Simulation summary

Task: estimate the r²SCAN result for NiPt3 (space group Pmmm).
Answer: N_3d(E_F) of Ni in states/(eV·Ni atom) 1.35 and N_5d(E_F) of Pt in states/(eV·Pt atom) 0.84

Task: estimate the r2SCAN+rVV10 result for Rb₃YNp₂Te₆ (space group C2/m).
Answer: electron DOS mass m_de 1.4 mₑ, conduction-band effective DOS at 300 K 4.3e+19 cm⁻³, separation between the lowest conduction band and the next one of the same spin 0.08 eV, hole effective mass 2.7 mₑ, valence-band density-of-states effective mass 2.1 mₑ and 300 K effective density of valence-band states N_V 7.5e+19 cm⁻³

Q: What does r²SCAN give for Ca2YPt (space group Amm2)?
A: The unscreened free-electron (Drude) plasma energy is 3.10 eV, the minimum unscreened plasma energy over polarizations is 2.30 eV, the lowest plasmon energy is 10.38 eV, the plasmonic figure of merit −ε′/ε″ at 633 nm is 0.90, the opaque-surface solar absorptance α_sol is 37 % and the visible transmittance T_vis at a film thickness of 10 nm is 46 %.

Task: estimate the r2SCAN+rVV10 result for Fr2NaPuCl6 (space group Fm-3m).
Answer: formation energy relative to the convex hull 0.0 meV atom⁻¹ and density 4.84 g cm⁻³

Q: What does r2SCAN+rVV10 give for C₁₄H₁₄MnN₄O₄ (space group Iba2)?
A: The mean combined spin moment of each Mn atom and the polarization it induces is 5 Bohr magnetons.

Q: What does r²SCAN give for Sr₅In₄Al (space group P4/mmm)?
A: The cell volume per atom is 32.9 Å³ per atom.

Task: estimate the r2SCAN+U result for BiMnGeO₅ (space group C2/c).
Answer: formation enthalpy -1.80 eV per atom

Task: estimate the r²SCAN result for V₆GaAl (space group Pm3̄).
Answer: imaginary part of the interband dielectric function at 0.5 eV 77, imaginary part of the interband dielectric function at 0.75 eV 51, imaginary part of the interband dielectric function at 1 eV 40, imaginary part of the interband dielectric function at 1.25 eV 35, imaginary part of the interband dielectric function at 1.5 eV 29 and imaginary part of the interband dielectric function at 2 eV 28

Q: What does r²SCAN give for Zr₃TaFe₄ (space group P4/mmm)?
A: The density of states at the Fermi level is 0.49 per eV per atom.

Task: estimate the r2SCAN shifted to the HSE06 gap result for FrClF3 (space group I4/mmm).
Answer: ordinary refractive index at 589 nm 1.76 and refractive index n_c at 589 nm 1.69

Task: estimate the r2SCAN+rVV10 result for K₃Bi₂CrSe₆ (space group C2/m).
Answer: formation enthalpy -0.96 eV per atom

Task: estimate the r²SCAN result for Ce₃In (space group Pm3̄m).
Answer: CIELAB lightness L* 83, color coordinate a* 1, color parameter b* 5 and CIELAB chroma C* 5